Within PET-MAD-S 1.6 (machine-learned potential), Rh2O3(III)-type In₂O₃ ((001)-plane biaxial strain: +1.5%) is found to have an elastic strain energy of 4.438 meV atom⁻¹ and a direction-averaged in-plane stress σip (positive for tension) of 3.735 GPa.

MgCd₂SnO₄ (space group Amm2) (uniaxial strain ε = +1% along [010]) was studied in MACE-MPA-0+D3(BJ) (machine-learned potential) (remark: doubtful: it relaxed to a cell whose proportions differ from the given one's by over 8%), where its elastic strain energy equals 0.233 meV atom⁻¹ and its σ_uniaxial (tensile > 0) equals 0.507 GPa.

SiSn (space group Imm2) (uniaxial strain ε = -1% along [100]) was studied in PBEsol, where its elastic strain energy equals 0.835 meV atom⁻¹ and its σ_uniaxial (tensile > 0) equals -0.993 GPa.

Bi₃SbSe₃Te₃ (space group Cm) ((001)-plane biaxial strain: +2%) was studied in r2SCAN, where its elastic strain energy equals 3.200 meV atom⁻¹ and its direction-averaged in-plane stress σip (positive for tension) equals 0.785 GPa.

BaCaTi₂O₆ (space group Imm2) (uniaxial strain ε = -2% along [100]) was studied in rigid-ion Morse (force field) (remark: doubtful), where its elastic strain energy equals 3.987 meV atom⁻¹ and its σ_uniaxial (tensile > 0) equals -5.324 GPa.

ZrSnS₃Se (space group P3m1) (uniaxial strain ε = -1.5% along [11̄00]) was studied in PET-OMat-S+D3(BJ) (machine-learned potential), where its elastic strain energy equals 1.879 meV atom⁻¹ and its σ_uniaxial (tensile > 0) equals -1.750 GPa.

Within SevenNet-l3i5 (machine-learned potential), NiZnInSb (space group P3m1) ((0001)-plane biaxial strain: +1.5%) is found to have an elastic strain energy of 3.313 meV atom⁻¹ and a direction-averaged in-plane stress σip (positive for tension) of 1.747 GPa.

Within PET-OMat-S (machine-learned potential), Ni₂Cu₃Al₅ (space group P4/mmm) (sheared by +4.5% between the [001] and [100] axes) is found to have an elastic strain energy of 7.369 meV atom⁻¹ and a shear stress of 4.107 GPa.

MgPb₂TeO₆ (space group Fm3̄m) ((001)-plane biaxial strain: -0.75%) was studied in r2SCAN, where its elastic strain energy equals 1.095 meV atom⁻¹ and its direction-averaged in-plane stress σip (positive for tension) equals -1.868 GPa.

Sc₈AlInN₁₀ (space group P4/m) (sheared by +3% between the [110] and [001] axes) was studied in PET-OMat-S (machine-learned potential), where its elastic strain energy equals 4.847 meV atom⁻¹ and its shear stress equals 4.545 GPa.

Within PBEsol, alpha-Si₃N₄ (space group P31c) ((112̄0)-plane biaxial strain: -0.5%) is found to have an elastic strain energy of 0.807 meV atom⁻¹ and a direction-averaged in-plane stress σip (positive for tension) of -2.301 GPa.

Within PBEsol, ZnGaPS (space group R3m) ((0001)-plane biaxial strain: -0.5%) is found to have an elastic strain energy of 0.660 meV atom⁻¹ and a direction-averaged in-plane stress σip (positive for tension) of -0.906 GPa.

ZnSiN₂ (space group P3m1) ((0001)-plane biaxial strain: +0.75%) was studied in vdW-DF-cx, where its elastic strain energy equals 1.361 meV atom⁻¹ and its direction-averaged in-plane stress σip (positive for tension) equals 2.622 GPa.

HfZr₃O₈ (space group Pmm2) ((100)-plane biaxial strain: +2%) was studied in PET-OMat-S (machine-learned potential), where its elastic strain energy equals 6.817 meV atom⁻¹ and its direction-averaged in-plane stress σip (positive for tension) equals 4.434 GPa.

Within PET-OMat-S (machine-learned potential), Ba₃Al₂Sn₂ (space group Immm) ((001)-plane biaxial strain: +0.8%) is found to have an elastic strain energy of 0.762 meV atom⁻¹ and a direction-averaged in-plane stress σip (positive for tension) of 0.435 GPa.

HgZnO₂ (space group Cmmm) (ε = +3.6% along [100], all other strain components zero) was studied in PBE, where its elastic strain energy equals 6.301 meV atom⁻¹ and its σ_uniaxial (tensile > 0) equals 3.664 GPa.